TiVO4(NO3) (P21/m) / r2SCAN+rVV10 / V/N 12.8 Å³/atom
Ge₂TaSe₄ (P3m1, no. 156) / r2SCAN+rVV10 / enthalpy of formation -0.52 eV atom⁻¹
ordered Hf₀.₅Ti₀.₅Pd₃ (Fm3̄m, no. 225) / the RPA on formation and cohesion (on r2SCAN's orbitals) / cohesive energy in the random-phase approximation 4.86 eV atom⁻¹
Nb6NiCu (Pm-3), (201) surface / r2SCAN / workfunction 4.06 eV
ZrTi₂Si (I4₁/amd, no. 141) / r2SCAN / V/N 17.6 Å³/atom
Fe₂Au₅As₃ (P2₁/c, no. 14) / r2SCAN+rVV10 (remark: the magnetic order is undecided) / magnetic moment 0.00 μB/atom
germanium ditelluride (I4̄2d, no. 122) / r2SCAN+rVV10 / density ρ 5.36 g/cm³ / cohesive energy (E_coh) 3.04 eV atom⁻¹
IrSF (Pmn2₁, no. 31) / r2SCAN+rVV10 / computed band gap 0.66 eV
MgIn₂Ga (R3̄m, no. 166) / r2SCAN / V/N 25.3 Å³/atom
Sb₄As₂Te₃ (P3m1, no. 156) / r2SCAN+rVV10 / enthalpy of formation -0.04 eV atom⁻¹
V2MoSe6 (P63/mmc) / r2SCAN+rVV10 (remark: the magnetic order is undecided) / maximum local moment m_max 1.20 Bohr magnetons / magnetisation μ0M 0.13 T / abs(P(EF)) 82 % / energy advantage of parallel spin alignment over the best alternative arrangement 0.0 meV per magnetic atom
Sr₂YF₇ (P1, no. 1) / r2SCAN / V/N 14.0 Å³/atom
IrCuSi₂ (P3̄m1, no. 164) / r2SCAN / computed band gap 0.00 eV
Ni2O3 (R-3c) / r2SCAN+U+rVV10 / maximum local moment m_max 1.16 Bohr magnetons / magnetisation μ0M 0.52 T / abs(P(EF)) 100 % / energy advantage of parallel spin alignment over the best alternative arrangement 46.9 meV per magnetic atom
MgBe₈C₃N₂ (P3̄m1, no. 164) / r2SCAN+rVV10 / magnetic moment 0.00 μB/atom
Cs₅Ca₁₀Br₂Cl₂F₂₁ (C2/m, no. 12) / r2SCAN / magnetic moment 0.00 μB/atom